Computed values

Tl2Ga2S3Te [P3m1] was studied in DFT-LDA (remark: without LO-TO splitting), where its top optical phonon equals 276 cm⁻¹.

rhombohedral Bi2Al5As2Sb [R3m] was studied in hybrid DFT (HSE06), where its calculated band gap equals 0.59 eV.

monoclinic Cd2SrCs2S4 [C2/m] was studied in DFT (PBEsol), where its energy of formation equals -1.23 eV per atom.

TaNbMo10 [C2/m] was studied in PET-MAD-S 1.6 (machine-learned potential), where its shear modulus (Hill average) equals 91.50 GPa, its Young's modulus (Hill average) equals 234.0 GPa, its highest zone-centre vibration of the computed cell equals 231.6 cm⁻¹, its energy of mixing from NbMo5 and TaMo5 in the Cmmm structure equals -0.708 meV/atom, its Poisson's ratio (Hill average) equals 0.279 and its longitudinal speed of sound in a polycrystal equals 5.298 km/s.

monoclinic Sc2LaBr3At6 [Cm] was studied in HSE06+D3(BJ), where its calculated band gap equals 1.81 eV.

Within hybrid DFT (HSE06), tetragonal IrTa [P4/mmm] (+1.5% [100] uniaxial strain) (remark: without LO-TO splitting) is found to have a top optical phonon of 175 cm⁻¹.

tetragonal GaSc2N3 [I4/mmm] was studied in DFT (PBEsol) (remark: without LO-TO splitting), where its top optical phonon equals 648 cm⁻¹.

Within rev-vdW-DF2, L21 GaNi2Zr is found to have an energy of formation of -0.57 eV per atom.

Ba2SrMg [P4/mmm] was studied in HSE12s, where its calculated band gap equals 0.00 eV.

tetragonal AlZr2 [I4/mcm] (+4.5% [100] uniaxial strain, lateral dimensions fixed) was studied in DFT (r2SCAN) (remark: without LO-TO splitting), where its top optical phonon equals 357 cm⁻¹.

Within TM, rhombohedral cadmium metastannate (CdSnO3) [R3c] is found to have a volume of 12.6 Å³ per atom.

Within hybrid DFT (HSE06), Be2Zn4Se2Te3S [Cm] is found to have a mean distance from Te to its 4 nearest neighbours of 2.542 Å and a mean distance from S to its 4 nearest neighbours of 2.386 Å.

L12 PtNi3 [Pm-3m] (-2% biaxial strain in the (110) plane) was studied in DFT (PBEsol), where its volume equals 11.4 Å³ per atom.

rhombohedral TaYN2 [R-3m] was studied in hybrid DFT (HSE06), where its calculated band gap equals 0.00 eV.

MgRh5 [R32] (+2.4% biaxial strain in the (0001) plane) was studied in HSE12s, where its volume equals 14.1 Å³ per atom.

rhombohedral Al3CoTi2 [R-3m] (at 4 GPa) was studied in EAM (force field) (remark: doubtful: it relaxed to a cell whose proportions differ from the given one's by over 8%), where its volume equals 15.4 Å³ per atom.

Within DFT (PBEsol), rhombohedral GaInN2 [R-3m] (biaxially strained by +1.6% in the (10-10) plane) is found to have a lowest optical phonon at the zone centre (negative if imaginary) of 78.08 cm⁻¹.

tetragonal Ag3Au [I4/mmm] (biaxially strained by -3% in the (001) plane) was studied in r2SCAN+D3(BJ)-ATM, where its density of states within about 0.2 eV of the Fermi level equals 0.244 states/eV per atom, its mean Fermi velocity equals 13.69 10⁵ m/s, its energy relative to the unstrained cell equals 11.28 meV/atom and its mean in-plane stress, positive in tension equals -3.761 GPa.

trigonal AlB7N8 [P3m1] (biaxially strained by +0.5% in the (0001) plane) was studied in DFT (r2SCAN), where its lattice constant a equals 2.633 Å, its lattice constant c equals 17.35 Å, its density equals 3.423 g/cm³, its mean distance to the nearest neighbour equals 1.574 Å, its shortest distance from B to its first shell of neighbours equals 1.532 Å and its longest distance from B to its first shell of neighbours equals 1.611 Å.

monoclinic SnCdS2 [C2/m] was studied in DFT (r2SCAN), where its volume equals 22.4 Å³ per atom.

Within DFT (r2SCAN), tetragonal Ga2ZnIr3 [P4/mmm] is found to have a lattice constant a of 3.013 Å, a lattice constant c of 9.045 Å, a density of 15.80 g/cm³ and a mean distance to the nearest neighbour of 2.590 Å.

Within DFT (r2SCAN), tetragonal TaCs2OBr4Cl [I4mm] is found to have a highest zone-centre vibration of the computed cell of 932.2 cm⁻¹ and an energy of mixing from Cs2TaOCl5 and Cs2TaOBr5 in the I4mm structure of 7.231 meV/atom.

tetragonal NiPdGe [P4/nmm] was studied in DFT (PBEsol) (remark: without LO-TO splitting), where its top optical phonon equals 297 cm⁻¹.

trigonal AlGa4InP6 [P3m1] was studied in DFT (PBEsol) (remark: without LO-TO splitting), where its top optical phonon equals 454 cm⁻¹.